First-principles data

Formula; Space group; Case; Functional; Result
tetragonal NbIrCo2; P4/mmm; +0.8% biaxial strain in the (110) plane; DFT-PBEsol; "density of states within about 0.2 eV of the Fermi level 0.808 states/eV per atom; mean Fermi velocity 3.242 10⁵ m/s; Drude plasma energy (mean over directions) 4.675 eV; resistivity times mean free path, ρλ (mean over directions) 9.770 10⁻¹⁶ Ω m²; energy relative to the unstrained cell 2.868 meV/atom; mean in-plane stress, positive in tension 4.502 GPa"
WInO4; Cmmm; +1% biaxial strain in the (001) plane; TPSS; "density of states within about 0.2 eV of the Fermi level 0.200 states/eV per atom; energy relative to the unstrained cell 1.968 meV/atom; mean in-plane stress, positive in tension 2.798 GPa"